Simulation summary

| Formula | Space group | System | experiment | Method | Remark | Result |
|---|---|---|---|---|---|---|
| Mn4NiAuN2 (11-20) surface | #187 | d_slab = 7.0 Å | - | DFT (PBEsol) | - | magnetization M 1.30 μB/atom |
| rhombohedral gallium(III) fluoride (10-10) surface | - | d_slab = 5.8 Å | bulk GaF3 (R-3c): band gap = 9.8 eV | DFT (PBEsol) | - | computed energy gap 4.23 eV |
| NiAlS2 (110) surface | #122 | d_slab = 5.5 Å | - | HSEsol | - | largest local spin magnetic moment μ_spin 0.963 μ_B |
| MoNi2Si3 | R3m | (11-20) surface, 7.5 Å film | - | MACE-MPA-0 (machine-learned potential) | - | surface energy σ 1.68 J/m2 |
| Mg4VO5 (001) surface | #87 | d_slab = 4.2 Å | - | PBEsol+SOC | not the ground state | WF 1.98 eV |
| TaNb2WC4 | #160 | - | - | r²SCAN+SOC | doubtful: it includes the strain energy of another functional's geometry | heat of formation -0.47 eV atom⁻¹ |
| Sc2ZrPd3 | P4/mmm | (110) surface, 4.6 Å film | - | HSE06 hybrid DFT | doubtful: it includes the strain energy of another functional's geometry | surface energy σ 1.22 J/m2 |
| HfNiSi3 (010) surface | #65 | d_slab = 10.1 Å | - | r2SCAN meta-GGA | - | avg. NN distance rNN 2.346 Å; height difference between the highest and lowest nuclei in the film 8.140 Å; shortest interatomic distance 2.143 Å |
| ScNi2Al | #225 | - | - | MS0 | - | density of states N(E) averaged over approximately EF ± 0.4 eV 0.619 states/eV per atom |
| Au5Ag2In3 (001) surface | #15 | d_slab = 5.2 Å | - | r²SCAN+SOC | doubtful | density of states N(E) averaged over approximately EF ± 0.2 eV 0.312 states/eV per atom |
| CsCl-type LuCd (110) surface | - | d_slab = 15.3 Å | - | rMS-RPBEl | doubtful: it includes the strain energy of another functional's geometry | surface energy σ 1.08 J/m2 |
| Nb10Si6C | #162 | neutral missing Si atom, 34 atoms/cell | - | r2SCAN meta-GGA | - | density of states N(E) averaged over approximately EF ± 0.4 eV 0.463 states/eV per atom |
| ScZrZn2 | Fm-3m | (110) surface, 11.6 Å film | - | WC | - | density of states N(E) averaged over approximately EF ± 0.2 eV 0.944 states/eV per atom |
| La4CuO7 | #12 | substitutional Ba on the La site (8-fold site), on 1 of 12 sublattice sites | - | r2SCAN meta-GGA | - | unit-cell parameter a 13.59 Å; cell parameter along the b axis 4.025 Å; cell parameter along the c axis 9.312 Å; avg. dopant–NN distance (8 neighbors) 2.748 Å; change in average atomic volume 1.930 % |
| MoTe2 | P-6m2 | sheet, 1 layer | - | rVV10 | - | energy of cleavage 0.43 J/m2 |
| ordered Hg0.25Zn0.75Te (010) surface | #8 | d_slab = 4.4 Å | - | BEEF-vdW | doubtful: it includes the strain energy of another functional's geometry | surface energy σ 0.18 J/m2 |
| SmAgPb | #186 | - | - | HISS | - | computed energy gap 0.00 eV |
| Ta2Mo9 | P-1 | (100) surface, 15.5 Å film | - | HISS+SOC | - | WF 4.11 eV |
| β-gallium monoselenide | - | substitutional C on the Se site, on 1 of 16 sublattice sites | - | r²SCAN+D3(BJ)-ATM | - | substitution energy 4.28 eV |
| Ti2MoAl3 (100) surface | #65 | d_slab = 8.1 Å | - | r²SCAN+SOC | - | WF 4.19 eV |
| ordered Hf0.8Ti0.2C | #87 | substitutional Sc on the Ti site, on 1 of 4 sublattice sites | - | r2SCAN meta-GGA | - | density of states N(E) averaged over approximately EF ± 0.4 eV 0.148 states/eV per atom |
| ordered Sc2Hf0.5Ti0.5NbGe2 | #121 | - | - | MS1 | - | computed energy gap 0.00 eV |
| Ag3AsS4 | Pmn21 | Bi substituting for As, 1 in 4 | - | HISS | doubtful | computed width of the largest electronic gap close to EF 1.607 eV |
| Cu3SbS4 | Pmn21 | Au substituting for Sb, 1 in 4 | - | DFT (PBEsol) | - | density of states N(E) averaged over approximately EF ± 0.4 eV 0.428 states/eV per atom |
| CsLaS2 | #166 | substitutional P on the S site, on 1 of 14 sublattice sites | - | r2SCAN meta-GGA | - | unit-cell parameter a 4.354 Å; cell parameter along the c axis 24.19 Å; avg. dopant–NN distance (3 neighbors) 3.000 Å; change in average atomic volume 0.715 % |
| Ca2AsI | R-3m | neutral Ca vacancy, 28-atom cell | - | DFT (PBEsol) | - | total spin moment ms of the cell 2 μ_B; largest local spin magnetic moment μ_spin 0.331 μ_B |
| Cu2CdGeS2Te2 | #42 | substitutional As on the S site, on 1 of 8 sublattice sites | - | r2SCAN meta-GGA | - | computed energy of the lowest unoccupied state relative to the highest occupied state 0.000 eV |
| BaMg2AgGa (100) surface | #107 | d_slab = 9.3 Å | - | HSE06 hybrid DFT | - | computed energy gap 0.00 eV |
| HfNH | #216 | substitutional As on the N site, As doping level: 7.69% | - | r2SCAN meta-GGA | - | computed width of the largest electronic gap close to EF 1.865 eV; computed energy of the lowest unoccupied state relative to the highest occupied state 1.865 eV |
| Sr3YRhO6 | #167 | - | - | HISS | - | computed width of the largest electronic gap close to EF 5.127 eV; computed energy of the lowest unoccupied state relative to the highest occupied state 5.127 eV |
| V5Mo4 | #139 | - | - | MACE-MPA-0 (machine-learned potential) | - | cell volume per atom 14.5 Å3/atom |
| Ba2BiI | R-3m | Ca substituting for Ba, 1 in 14 | - | DFT-LDA | doubtful: it includes the strain energy of another functional's geometry | substitution energy 0.44 eV |